Simulation summary

[MACE-MPA-0 (machine-learned potential)] L12 Ag3Au (Pm-3m): lowest zone-center optical phonon frequency (negative if imaginary) = 87.21 cm⁻¹
[GGA-PBEsol] NbTiCrN3 (P-3m1), +3.6% uniaxial strain along [0001]: near-Fermi-level density of states (DOS, window half-width ≈ 0.4 eV) = 0.503 states/eV per atom, DOS spin polarization near EF = 12.11 %, maximum atom-resolved spin moment = 2.242 μ_B, uniaxial normal stress (compression negative) = 9.410 GPa
[GGA-PBEsol] NiWO4 (P2/c), +1% uniaxial strain along [100] (remark: not the ground state): lowest zone-center optical phonon frequency (negative if imaginary) = 97.38 cm⁻¹
[r²SCAN] GdCo3B2 (P6/mmm), +3% uniaxial strain along [0001], other dimensions held: total magnetic moment per atom = 1.29 μB per atom [observed: unstrained GdCo3B2 (P6/mmm): saturation moment per atom 1.08 μB]
[GGA-PBEsol] Ba3Ga3Si2VO14 (P321): formation enthalpy = -2.62 eV atom⁻¹
[GGA-PBEsol] Pb2ScPS6 (Fm-3m): theoretical electronic band gap = 0.00 eV
[GGA-PBEsol] CoNi3Si4 (Pm), +1% biaxial strain in the (100) plane: a-axis lattice constant = 5.086 Å, b-axis lattice constant = 3.272 Å, c = 5.682 Å, theoretical density = 6.101 g/cm³, mean nearest-neighbour distance = 2.260 Å, shortest Ni nearest-neighbour distance = 2.253 Å
[GGA-PBE] anatase titanium dioxide (I41/amd), at 12 GPa: lowest zone-center optical phonon frequency (negative if imaginary) = 149.0 cm⁻¹, mean high-frequency relative permittivity = 6.681, direction-averaged n(0) = 2.585, Δn (ne − no) = -0.135 [observed: TiO2 (anatase, I41/amd) at ambient pressure: electronic permittivity 6.25 (single crystal, from square of refractive index), refractive index 2.55 (powder), size of the birefringence 0.073 (at 589 nm, uniaxial negative)]
[MS2] ZrNBr (zirconium nitride bromide), isolated sheet: theoretical smallest direct gap = 2.127 eV
[GGA-PBEsol] ordered PbHf0.5Zr0.5O3 (R3m): formation enthalpy = -2.57 eV atom⁻¹
[AM05] NbN (Fm-3m) (remark: doubtful): mean Fermi velocity ⟨vF⟩ = 8.582 10⁵ m/s
[LDA (VWN)] Pd4Se (P-421c): near-Fermi-level density of states (DOS, window half-width ≈ 0.2 eV) = 0.477 states/eV per atom
[r²SCAN] HfZrNbN3 (I4mm), +1% biaxial strain in the (110) plane: atomic volume = 11.7 Å³ per atom
[PBE+U] Pb5Rh3Eu2 (Cmc21): atomic volume = 24.7 Å³ per atom
[GGA-PBE] InSrGe (Pnma), +1% uniaxial strain along [100]: theoretical electronic band gap = 0.00 eV
[r²SCAN] MoHfSi4 (Cmme), on the lattice of WMoSi4: mean nearest-neighbour distance = 2.524 Å, average Hf-site bond length (10 nearest neighbors) = 2.654 Å